HSE06@PBE predicts that Sr$_3$AlAs$_3$ in #64 (-1.5% strain applied along the [100] axis) has a calculated VBM–CBM gap of 1.65 eV.
MACE-MPA-0 (machine-learned potential) gives Mg$_2$TiGeO$_6$ in #146 ((0001) biaxial strain, ε = +1%) an E$_{strained}$ − E$_{unstrained}$ of 2.549 meV per atom and a ⟨σ$_∥$⟩ (tension positive) of 3.888 GPa.